First-principles data

## Ag-substituted polar orthorhombic Hf0.5Zr0.5O2 with Ag on 6.25% of cation sites and 4.69% of the O sites vacant to compensate it, 0 GPa, Hf15Zr15Ag2O61 quasirandom supercell, single configuration, single domain, 1-axis on the long axis, 3-axis on the polarization vector as defined from cubic fluorite
DFT (r2SCAN) results
remark: not checked against measurements
elastic stiffness C44: 66 GPa
elastic stiffness C55: 62 GPa
elastic stiffness C66: 83 GPa

## hydroxylated (0001) slab of wurtzite ZnO (bridging OH: 5.6 nm⁻²), O atom (bonded to C, and to 2 Zn of the surface) of intact adsorbed hexafluoroacetylacetone (enol), areal coverage of 0.92 per square nanometer
r2SCAN on r2SCAN+rVV10 geometries results
remark: the slab has an unscreened polarization field; a bond of the surface opens
ground-state q_Bader(O): -1.25 e
Bader atomic charge q(O) in the core-hole final state, hole charge counted: -0.76 e
extra electrons in the adsorbate's Bader volumes with the core hole relative to the ground state (overestimate of charge transfer): 0.24

## ordered Mg0.5Zn0.5O (Pmc21), Ag_Zn defect, ordered alloy
hybrid DFT (HSE06) results
d_min(Ag–O), q = +1: 2.09 Å
distance of the Ag atom from the lattice site, charge +1: 0.14 Å
d_min(Ag–O), q = 0: 2.11 Å
distance of the Ag atom from the lattice site, charge 0: 0.11 Å
d_min(Ag–O), q = -1: 2.27 Å
distance of the Ag atom from the lattice site, charge -1: 0.02 Å

## N on Si's site near the interface of HfO2 on Si(001), 1.8 Å into the Si from interface 1, the upper (001) face of Si against HfO2
DFT (r2SCAN) results
remark: one site in one model; one charge is only metastable; includes a wider rearrangement of the stack; the same calculation in HSE06 missed its lab check
energy of the +1/0 charge transition level above the valence-band maximum of silicon: -0.04 eV
energy of the +1/-1 charge transition level above the valence-band maximum of silicon: -0.54 eV
energy of the 0/-1 charge transition level above the valence-band maximum of silicon: -1.04 eV
energy of the -1/-3 charge transition level above the valence-band maximum of silicon: 1.51 eV

## amorphous InGaZnO_x (In/Ga/Zn molar ratio 3/1/2), H atom (neighbours In at 1.96 Å (which has 5 O), In at 2.25 Å (5 O), In at 2.37 Å (5 O); nearest O at 2.64 and 2.67 Å) at an O vacancy holding two H (charge +2; as one H on metal and a hydroxyl; the missing O was bonded to 4 In; nearest metals In at 2.1 Å, In at 2.3 Å, In at 2.3 Å, In at 2.6 Å and Ga at 3.5 Å)
LAK on r2SCAN geometries results
remark: such values missed their lab check, which had only other elements; a learned potential made the glass
²H QCC (C_Q): 0.029 MHz
quadrupolar asymmetry: 0.27

## amorphous InGaZnO_x (In/Ga/Zn molar ratio 2/3/1), In atom (bonded to 6 O; to 5 O without the defect; 2.80 Å from the defect) at interstitial H (charge -1; as a hydroxyl; nearest metals Ga at 2.3 Å, In at 2.8 Å, In at 2.8 Å, In at 2.9 Å and Ga at 2.9 Å)
LAK on r2SCAN geometries results
remark: such values missed their lab check, which had only other elements; a learned potential made the glass; metals trap two of the electrons, and in HSE06 such forms are almost never as stable as charge +1; includes a lasting rearrangement of the glass
indium-115 quadrupolar coupling C_Q: -328 MHz

## Ga vacancy near the interface of a HfO2 layer on a GaN(0001) substrate, 6.1 Å into GaN from interface 1, Ga-face (0001) GaN against HfO2, site bonded to 4 N, EF at the GaN VBM, μ_Ga from α-Ga
DFT (r2SCAN) results
remark: one site in one model; not checked against measurements
ΔEf, charge state 0: 7.46 eV
ΔEf, charge state -1: 8.34 eV
ΔEf, charge state -2: 9.58 eV

## wet-etch reaction in which aqueous OH⁻ breaks the Si-Si bond of silicon modeled as a Si(SiH3)(OH)2-SiH3 cluster, A-type (associative) path, +1 explicit H2O, 1 M etchant
LC-ωPBE-D3(BJ)/SMD//B3LYP-D4 results
remark: this method missed its lab check; the change with temperature is unreliable; with so few waters the barrier may be far off
log10 of the per-bond transition state theory rate in s⁻¹ at 80 °C in 1 M etchant: 6.5

## reaction Zr(C2H5)CpCl2* + H* → ZrCpCl2* + C2H6* on Al-terminated D023-ZrAl3(110)
harmonic transition-state theory on optB88-vdW//rev-vdW-DF2 results
remark: the same calculation in rev-vdW-DF2 missed its lab check on barriers; a bond is so stretched that an adsorbate may be little more than its pieces; the barrier may be far too high, as the path may not begin at the reactant's lowest pose; the path may not begin at the reactant's pose
log₁₀(k1/s⁻¹), forward step, per site with θ = 1 for each adsorbed reactant, T = 200 °C: 5.1
log₁₀(k1/s⁻¹), forward step, per site with θ = 1 for each adsorbed reactant, T = 300 °C: 6.4
log₁₀(k1/s⁻¹), forward step, per site with θ = 1 for each adsorbed reactant, T = 400 °C: 7.4

## gas-phase dissociative ionization e⁻ + PdCl2(tmeda) → PdCl2 + tmeda⁺ + 2 e⁻, tmeda: tetramethylethylenediamine
ωB97M-V//ωB97X-D3(BJ) results
remark: not checked against measurements
thermochemical threshold at 0 K: 10.38 eV

## amorphous InGaZnO4 with 6.9 OH per nm², band of the C-N stretch of NH bonded to C and Si (mixed with the rock of CH3 bonded to C; Si-N stretch of NH bonded to C and Si; one mode per cell) at the reacting site before the step O-SiH2(NHtBu)* + H2O → O-SiH2(OH)* + tBuNH2 (earlier: SiH2(NHtBu)2 binds at O-H and loses NHtBu as tBuNH2), 1.2 nm² cell
DFT (PBEsol) results
remark: not checked against measurements; one small patch, and a learned potential made the glass
IR intensity per cell with the field normal to the surface: 3.6 km/mol

## 4H-SiC (P63mc), nearest-neighbor Si_C–S_C pair, 4H stacking, defect charge 0, C site with 4×Si at 1.88 to 1.90 Å plus C site with 4×Si at 1.89 Å
DFT (r2SCAN) results
remark: such values missed their lab check; the frozen core may make Si's shifts 10 to 20% too large
initial-state Si 2p BE shift vs. pristine bulk (one atom, 1.4 Å from defect center): 0.06 eV
initial-state Si 2p BE shift vs. pristine bulk (one atom, 1.6 Å from defect center): -2.52 eV
initial-state Si 2p BE shift vs. pristine bulk (one atom, 2.2 Å from defect center): 0.79 eV
initial-state Si 2p core-level binding-energy shift relative to the perfect crystal, averaged over 2 atoms 2.7 Å from the defect center: -0.35 eV
initial-state Si 2p BE shift vs. pristine bulk (one atom, 3.3 Å from defect center): 0.62 eV
initial-state Si 2p core-level binding-energy shift relative to the perfect crystal (single atom 3.6 Å from the defect center, lower value of the 2 inequivalent sites at that distance): -0.52 eV